Simulation summary

We ran r2SCAN+rVV10 on K₂NaYBi₂ (Ibam, no. 72) and found that its formation energy is -0.7 eV/atom.
When Ta₃Co (Pnma, no. 62) is calculated with DFT (PBE), the formation energy is 0.0 eV/atom.
When Rb₂OsO₂Cl₄ (I4/mmm, no. 139) is calculated with r2SCAN+rVV10, the formation energy is -1.5 eV/atom.
When U2O5 (P63/mmc) is calculated with DFT (r2SCAN), the formation energy is -3.4 eV/atom.
When SrPa₂O₆ (Immm, no. 71) is calculated with DFT (r2SCAN), the formation energy is -3.8 eV/atom.
When cobalt metasilicate (R-3, no. 148) is calculated with r2SCAN+U, the formation energy is -2.3 eV/atom.
When CsPbBr₂Cl (Pnma, no. 62) is calculated with r2SCAN+rVV10, the formation energy is -1.6 eV/atom.
When Ta₃Fe₂SiC₃ (P4/mmm, no. 123) is calculated with DFT (r2SCAN), the formation energy is -0.5 eV/atom.
When NbMnSi (P-62m, no. 189) is calculated with DFT (r2SCAN), the formation energy is -0.6 eV/atom.
We ran r2SCAN+rVV10 on Sr₂SiS₄ (P2₁/m, no. 11) and found that its formation energy is -1.8 eV/atom.
When AlCrVO₇ (P2₁/c, no. 14) is calculated with DFT (r2SCAN), the formation energy is -2.3 eV/atom.
We ran r2SCAN+rVV10 on tantalum triselenide (P2₁/m, no. 11) and found that its formation energy is -0.8 eV/atom.